DFT results

We ran r²SCAN on r²SCAN+rVV10 geometries on one Ar atom in non-crystalline Ta3N5 (lowest-energy solute site in one amorphous cell, centred 2.82 Å from the nearest atom of the solute-free host, minimum solute–host separation r(Ar–N) = 2.90 Å) (remark: not checked against measurements; a learned potential made the glass) and found that its incorporation energy relative to the isolated gas species (negative if bound) is 0.42 eV.

We ran HSE06 hybrid DFT on a Cd_Ba center in rhombohedral barium titanium oxide (space group R3m, no. 160) (atoms exchanged with reservoirs of the pure elements) (remark: not checked against measurements) and found that its formation energy ΔE_f with the Fermi level at the center of the bandgap is 5.31 eV, its most stable charge state with the Fermi level at midgap is 0.00 e, its E_form at the VBM (q = +4) is 1.92 eV, its E_form at the VBM (q = +2) is 3.37 eV and its E_form at the VBM (q = 0) is 5.31 eV.

When polar orthorhombic (Pca21) Hf0.5Zr0.5O2 with Sn on 6.25% of the cation sites ((001) film at 0% biaxial strain, one quasi-random Hf15Zr15Sn2O64 cell, uniform polarization reversal with oxygen crossing the cation planes, through Pbcm) is calculated with HSE06 on r²SCAN+rVV10 geometries, the calculated band gap (at the transition state) is 5.44 eV.

When an N atom (in C12H30HfN3; bonded to 2 C and Hf; one of 3 alike) of the adsorbed product of the step Si-H* + Hf(NEt2)4 → Si-Hf(NEt2)3* + HNEt2 on H-covered Si(100)-p(2×1) with all dimers doubly occupied (one H per dimer Si) (at a coverage of 0.85/nm²) is calculated with HSE06 ΔSCF on r²SCAN+rVV10 geometries (remark: not checked against measurements; the product may have lower forms), the nitrogen 1s core-electron binding-energy shift relative to N bonded to 2 C and Hf in gaseous Hf(NEt2)4 is 0.03 eV.

When an In atom (bonded to 5 O; to 6 O without the defect; 2.33 Å from the defect) at an O vacancy (charge 0; the missing O was bonded to 1 In, 2 Ga and 1 Zn; nearest metals Ga at 1.5 Å, Zn at 1.7 Å, Ga at 2.3 Å, In at 2.3 Å and Ga at 3.5 Å) in a-In–Ga–Zn–O with cation ratio In:Ga:Zn = 1:4:1 is calculated with r2SCAN meta-GGA (remark: such values missed their lab check, which had only other elements; a learned potential made the glass), the ¹¹⁵In quadrupole coupling C_Q (eQV_zz/h) is 127 MHz and the quadrupole asymmetry parameter η is 0.30.

We ran PW6B95-D3(BJ)//ωB97X-D3(BJ) on an intermediate of the gas-phase ligand exchange WHF5 + BH3 → WH2F4 + BH2F (singlet, with both the old and the new bonds) (remark: not checked against measurements) and found that its ΔH_298 with respect to the isolated reactants is -112.5 kJ/mol.

We ran RPBE + harmonic transition-state theory on rescaled r²SCAN geometries and vibrations on migration of the F interstitial in niobium nitride (Nb4N3) (space group I4/mmm, no. 139) (ground state F on an N site with that N atom ejected, along the fastest direction, nearly isotropic) (remark: not checked against measurements; the lowest interstitial has a host atom off its site, which may take a high barrier to reach; most of the impurity would be trapped at vacancies, so a measured diffusivity would be lower) and found that its log₁₀[D(100 °C)/(m² s⁻¹)] is -46.5, its log₁₀[D(400 °C)/(m² s⁻¹)] is -28.8, its log₁₀[D(800 °C)/(m² s⁻¹)] is -20.5, its effective activation energy of diffusivity, −k_B d(ln D)/d(1/T), at 400 °C is 2.95 eV and its log10 D_0 (D_0 in m²/s, T = 400 °C) is -6.7.

We ran r²SCAN molecular dynamics on the recoil ejection of OH from the surface of HF-dosed clean amorphous HfO2, 2.5 HF/nm² (OH with 3 O-Hf bonds to the surface given 8.592 eV of translational energy straight out along the normal, its O starting 1.76 Å under the highest atom, single run in a 1.19 nm² cell at 0 K) (remark: a learned potential made the glass) and found that its maximum restoring force on OH is 4.12 eV/Å, its OH displacement along the outward normal at peak force is 0.97 Å, its off-normal angle of the OH trajectory as it gets clear of the surface is 25 deg, its lateral KE of the ejected OH as it comes clear is 0.22 eV, its kinetic part of the OH rovibrational energy at escape is 0.22 eV and its E_k(slab) when the OH gets clear of the surface is 0.79 eV.

We ran HSE06 on r²SCAN geometries on an O atom (bonded to 3 In and 1 Ga at 1.90 to 2.26 Å) in amorphous In-Ga oxide (In:Ga = 2:1) (defect-free, quenched sample 4) (remark: such values missed their lab check; a learned potential made the glass) and found that its electric quadrupole coupling constant C_Q of the O-17 nucleus is -3.33 MHz.

When the (Ag_Zn–N_O) defect complex in wurtzite zinc(II) oxide (space group P6_3mc, no. 186) (charge -1, spin 1/2, about C3v symmetry, nucleus: O with 4 Zn at 1.95 to 1.99 Å, 3.29 Å from the atom with the most spin, mean of 6 alike) is calculated with r²SCAN on HSE06 geometries, the electric quadrupole interaction constant eQV_zz/h of O-17 is -0.34 MHz and the site spin magnetisation (Voronoi-cell integration) is -0.001 electrons.

When aqueous [Au(C5H7O2)(OH)]⁻ (linear, singlet, ligand bound by 1 C; ligand, in any protonation state: acetylacetonate) is calculated with ωB97M-V/SMD//B3LYP-D4 with no outer waters, the IAO partial charge of Au is 0.45 e, the intrinsic atomic orbital charge on the acetylacetonate ligand is -0.72 e, the net IAO charge on coordinated hydroxide is -0.73 e and the IAO partial charge of the most positively charged hydrogen atom is 0.373 e.

When a Ta_Al center in alpha-aluminium oxide (total magnetization (μB): 2 for q = 0, 3 for q = -1) is calculated with r²SCAN + one-dimensional multiphonon theory with HSE06 coupling (remark: such values missed their lab check badly, and real capture can be far faster), the electron-capture cross section of the 0 charge state at 300 K, direct multiphonon process is 1.9e-15 cm².

We ran LAK on r²SCAN geometries on c-Si (Fd-3m) containing 1.5×10²¹ Mg atoms per cm³ on lattice sites (3.12 at.%) (periodic neutral impurities, r2SCAN lattice of the undoped host, spin-orbit coupling neglected) (remark: not checked against measurements; its carriers are neither clearly free nor bound; the valence band edge is ill-defined) and found that its calculated centre of gravity of the majority-spin impurity band in the band gap above the top of the valence band is 0.13 eV, its calculated in-gap impurity band minimum above the VBM (majority spin) is -0.13 eV, its calculated top of the majority-spin in-gap impurity band relative to the VBM is 0.52 eV, its fractional occupation of the majority-spin impurity band in the band gap is 60 %, its fraction of the majority-spin in-gap impurity band localized on Mg is 6 % and its total projected weight on Mg's neighbors of the in-gap impurity states in the majority spin channel is 40 %.

We ran ωB97M-V/SMD//B3LYP-D4 on the second transition state (TS2) in the mechanism by which H3PO4 cleaves the Ge–O bond of Ge(OH)3-OGe(OH)3 (a cluster representing GeO2) in water (4 further explicit waters, etchant at 1 mol/L, associative path; at this point: H transfer) and found that its Ge(central)–O(leaving) Wiberg index is 0.42, its central Ge atomic charge (IAO) is 1.74 e and its IAO charge on the leaving O is -0.84 e.

When an O atom (bonded to 1 Ga and 2 Zn at 1.80 to 1.92 Å) in amorphous Ga-Zn oxide (Ga:Zn = 1:2) (defect-free, quenched sample 3) is calculated with r2SCAN meta-GGA (remark: such values missed their lab check; a learned potential made the glass), the electric quadrupole coupling constant C_Q of the O-17 nucleus is 4.68 MHz and the quadrupole asymmetry parameter η is 0.83.

We ran r²SCAN+rVV10 on layered hexagonal (held flat) AlN with Zn on 16.7% of the cation sites and Hf on 16.7% of the cation sites (clamped to the wurtzite phase's (0001) plane at -3% biaxial strain, one quasi-random Al32Zn8Hf8N48 cell) and found that its V per cation is 21.17 Å^3, its axial ratio is 1.614 and its (σ_xx + σ_yy)/2 with z along the plane normal, tensile positive is -32.2 GPa.